crystal; space group; theory; remark; ΔH_f [eV atom⁻¹]
Ca2N2S; C2/c, #15; GGA-PBEsol; -; -1.2
Ga2GeTe4; C2/m; r²SCAN; -; -0.2
TiNbAl4; F-43m, #216; HSE; doubtful: it includes the strain energy of another functional's geometry; -0.4
Ba2Al7Sn; P-4m2, #115; optB88-vdW; -; -0.4
MgTiRhGa; F-43m; PET-OMAD-S (machine-learned potential); -; -0.5
BaAgP; P63/mmc; GGA-PBEsol; -; -0.8
Y6AlGaN2; Fm-3m, #225; MS-B86bl; -; -1.0
CsAgTe; P63/mmc; HSE; -; -0.8
L12 Fe3Ga; -; RPA@PBEsol; doubtful: it includes the strain energy of another functional's geometry; -0.2
SrGa4; I4/mmm, #139; GGA-PBEsol; -; -0.4
Mg2Cu6C; Fm-3m, #225; PET-MAD-S 1.6 (machine-learned potential); -; 0.1
Y4Zr4Pb3Sb; I4mm; r²SCAN; -; -0.7